GaIn2P3 (Imm2), (010) surface plane, film thickness 6.1 Å | HSE06@PBE | calculated band gap: 1.20 eV
Cd3Mg3S5Te (P31m) | PBE | calculated band gap: 1.65 eV
CoRu3 (Imm2), (100) surface plane, film thickness 4.0 Å | PBEsol | calculated band gap: 0.00 eV
C2SiZr (P3m1), (11-20) surface plane, film thickness 6.6 Å | GLLB-SC | calculated band gap: 0.68 eV